Calculated properties

When the (110) FePd2Zn surface in P4/mmm (7.8 Å thick film) is calculated with HSE12s, the net magnetic moment is 0.94 μB/atom. When neutral V_In (next to 1 Ge and 2 In) in Ba3In4Ge2 in C2/m (27-atom cell, chemical potentials of the pure elements) is calculated with optB88-vdW (remark: doubtful: it includes the strain energy of another functional's geometry), the formation energy is 0.87 eV. We ran optB88-vdW on Ca2RhPd3Ge4 in P-4m2 and found that its density of states within about 0.4 eV of the Fermi level is 0.478 states/eV per atom, its shear modulus (Hill average) is 28.75 GPa, its Young's modulus (Hill average) is 78.18 GPa, its elastic constant C11 is 118.4 GPa, its elastic constant C12 is 65.90 GPa and its elastic constant C13 is 85.69 GPa. When Si_Zn in monoclinic zinc molybdate (1 of 4 replaced) is calculated with r2SCAN (remark: doubtful: two programs disagree under PBEsol), the largest spin moment on one atom is 0.504 μB. We ran r2SCAN on the (010) ordered MoSi1.5Ge0.5 surface in Amm2 (4.6 Å thick film) and found that its density of states within about 0.2 eV of the Fermi level is 0.597 states/eV per atom. When Mn substituting for Ni in Pt2NiZn in P4/mmm (1 in 8) is calculated with r2SCAN (remark: doubtful), the net spin moment of the cell is 12.75 μB. We ran r2SCAN on LaAuZn2Si in C2 and found that its density of states within about 0.4 eV of the Fermi level is 0.344 states/eV per atom. When K2TiF5 in Immm is calculated with PBEsol, the volume is 16.8 Å³/atom. When Zr_Sr in tetragonal strontium hafnate in I4/mcm (1 of 8 replaced) is calculated with PBEsol, the substitution energy is 4.44 eV. We ran r2SCAN on Ag_Fe (site 1 of 6) in Fe6CoNi3 in P4mm (dopant: Ag, 8.33%) and found that its lattice constant a is 2.649 Å, its lattice constant c is 16.79 Å, its mean distance from the doped site to its 12 nearest neighbours is 2.639 Å and its change in volume per atom is 3.600 %. We ran r2SCAN on Cs2CaZn2Se2S2 in C2/m and found that its elastic Debye temperature is 222.5 K. We ran HSE06 on the (10-10) surface of AuIn2Sn2Sb in R-3m (9.2 Å film) (remark: doubtful: it includes the strain energy of another functional's geometry) and found that its surface energy is 0.33 J/m2.